{"compound": "tetragonal CsSrRu4As4(001) surface", "space_group": "P4/mmm, #123", "method": "DFT (r2SCAN)", "electron work function [eV]": 0.81}